Simulation summary

| compound | system | functional | remark | result |
|---|---|---|---|---|
| amorphous HfO₂ with a surface OH density of 6.7 nm⁻² | those unreacted O-H bonds that were held in place (4 per cell) around the step O-HfCl3* + H2O → O-HfCl2(OH)* + HCl (earlier: HfCl4 binds at O-H and loses Cl as HCl), in-plane cell area of 1.2 nm² | finite-field PBEsol | not checked against measurements; one small patch, and a learned potential made the glass; the product may have lower forms; each bond is taken as a local mode | summed IR stretch intensity (after the step, E ⊥ surface) 203 km/mol |
| hydroxylated (-111) face of monoclinic-phase ZrO₂ with bridge-bonded OH at an areal density of 4.5 nm⁻² | those unreacted O-H bonds that were held in place (2 per cell) around the step O-H* + MoO2Cl2 → O-MoO2Cl* + HCl, in-plane cell area of 1.3 nm² | finite-field PBEsol | not checked against measurements; each bond is taken as a local mode | total infrared stretching intensity before the reaction step, polarised perpendicular to the surface 8 km/mol |
| Si(100)-(2×1):H with one H bonded to each Si of every dimer | those unreacted Si-H bonds that were held in place (7 per cell) around the step Si-H* + BCl3 → Si-BCl2* + HCl, in-plane cell area of 1.2 nm² | finite-field PBEsol | not checked against measurements; each bond is taken as a local mode | total infrared stretching intensity before the reaction step, polarised perpendicular to the surface 95 km/mol |
| hydroxylated α-Al₂O₃(0001) (15.3 bridging OH/nm²) | those unreacted O-H bonds that were held in place (16 per cell) around the step O-H* + Si(nPr)Cl3 → O-Si(nPr)Cl2* + HCl, in-plane cell area of 1.4 nm² | finite-field PBEsol | not checked against measurements; the product may have lower forms; each bond is taken as a local mode | summed IR stretch intensity (after the step, E ⊥ surface) 105 km/mol |
| (101) surface of α-cristobalite SiO₂ with 4.9 Q³ silanols/nm² | those unreacted O-H bonds that were held in place (4 per cell) around the step O-SiMe3* + AlMe2(OiPr) → O-AlMe(OiPr)* + SiMe4 (earlier: SiMe3(NMe2) binds at O-H and loses NMe2 as HNMe2), in-plane cell area of 1.6 nm² | finite-field PBEsol | not checked against measurements; the product may have lower forms; each bond is taken as a local mode | summed IR stretch intensity (after the step, E ⊥ surface) 18 km/mol |
| Ge(100)-(2×1), with one H on each dimer atom | those unreacted Ge-H bonds that were held in place (7 per cell) around the step Ge-H* + SiMe3(NMe2) → Ge-SiMe3* + HNMe2, 1.3 nm² cell | finite-field PBEsol | not checked against measurements; each bond is taken as a local mode | total infrared stretching intensity before the reaction step, polarised perpendicular to the surface 176 km/mol |
| hydroxylated (0001) face of wurtzite-phase ZnO with bridging OH at an areal density of 5.6 nm⁻² | those unreacted O-H bonds that were held in place (3 per cell) around the step O-H* + HfCl4 → O-HfCl3* + HCl, in-plane cell area of 1.1 nm² | finite-field PBEsol | not checked against measurements; the slab has an unscreened polarization field; an H has crossed to another group in this method; each bond is taken as a local mode | total infrared stretching intensity before the reaction step, polarised perpendicular to the surface 5 km/mol |
| β-Si₃N₄(0001) with 6.0 NH₂/nm² and 6.0 NH/nm² | those unreacted N-H bonds that were held in place (11 per cell) around the step N-H* + MoCl5 → N-MoCl4* + HCl, in-plane cell area of 1.5 nm² | finite-field PBEsol | not checked against measurements; other bonds also changed, which the equation doesn't show; the product may have lower forms; each bond is taken as a local mode | summed IR stretch intensity (after the step, E ⊥ surface) 125 km/mol |